PdZn [Cmmm], (311) slab / r²SCAN / surface energy 1.42 J/m²
AlIrO6Te [P42nm], (111) slab / r²SCAN (remark: may be polar) / surface energy 1.48 J/m²
C2MoTi [R-3m], (10-14) slab / r²SCAN / surface energy 1.43 J/m²
ScSbTe3 [Pnma], (103) surface / r²SCAN+rVV10 / surface energy 0.29 J/m²
HgGa2 [P-3m1], (20-21) surface / r²SCAN+rVV10 / surface energy 0.62 J/m²
Sc3GaC [Pm-3m], (310) surface / r²SCAN / surface energy 1.91 J/m²
In4Se [I4/m], (100) slab / r²SCAN+rVV10 (remark: perhaps lowered by a distortion) / surface energy 0.35 J/m²
Ag2AuGe [Pmm2], (110) surface / r²SCAN / surface energy 0.64 J/m²
ilmenite-type GeMgO3, (0001) slab / r²SCAN / surface energy 1.14 J/m²
La2N4NbO2Ta [Pmn21], (210) slab / r²SCAN / surface energy 1.29 J/m²
B12Pa [P63/mmc], (11-22) slab / r²SCAN / surface energy 2.45 J/m²
Al2AsSb [I-42d], (102) slab / r²SCAN / surface energy 0.73 J/m²
Ag3Au3Ge10P12 [R3m], (40-41) slab / r²SCAN+rVV10 / surface energy 0.83 J/m²
Ag2BaSiTe4 [I-42m], (301) slab / r²SCAN+rVV10 (remark: perhaps lowered by a distortion) / surface energy 0.47 J/m²
AsBa2MgP [Cmc21], (001) slab / r²SCAN+rVV10 (remark: may be polar) / surface energy 0.79 J/m²
MnO6Sr2W [P21/c], (100) slab / r²SCAN (remark: perhaps lowered by a distortion) / surface energy 1.00 J/m²